Computed values

[DFT (r2SCAN)] ordered RuGe0.25Si0.75 in R3, #146: lattice parameter along the a axis = 6.685 Å, unit cell dimension c = 8.293 Å, mass per unit volume = 8.710 g/cc, average nearest-neighbor distance = 2.397 Å, smallest first-neighbour distance of silicon = 2.388 Å, largest Si–ligand distance in the first coordination shell = 2.985 Å
[MACE-MPA-0 (machine-learned potential)] CoTiAl in I4mm, #107: elastic constant C44 = 63.32 GPa, VRH Poisson's ratio = 0.328, longitudinal acoustic velocity (polycrystalline average) = 6.207 km/s, polycrystalline transverse sound velocity = 3.143 km/s, elastic Debye temperature θD = 436.4 K
[PET-OMAD-S (machine-learned potential)] ordered Ge0.5Si0.5SSe in C2, #5, C2 configuration, 50% heteroatomic pairs: Hill shear modulus = 13.05 GPa, Hill-averaged Young's modulus = 32.49 GPa, highest Γ-point phonon frequency of the simulation cell = 505.4 cm⁻¹, total energy minus that of the C2 configuration in which 67% of pairs are unlike = 2.269 meV atom⁻¹, VRH Poisson's ratio = 0.244, longitudinal acoustic velocity (polycrystalline average) = 3.249 km/s
[rigid-ion Morse (force field)] ordered Ba0.5Sr0.5TiO3 in I4mm, #107, +1% [100] uniaxial strain: atomic volume = 12.5 Å^3/atom